| Crystal | Space group | System | Theory | Result |
|---|---|---|---|---|
| sphalerite (ZnS) | - | ε_biax = +0.8% in the (110) plane | DFT-r2SCAN | energy relative to the unstrained structure 1.163 meV/atom; mean in-plane stress σ_∥ (positive = tensile) 1.183 GPa |
| Cu2ZnSiSe2Te2 | Fmm2 | +2% uniaxial strain along [001] | LDA+U | energy relative to the unstrained structure 1.439 meV/atom; uniaxial tensile stress (negative in compression) 1.057 GPa |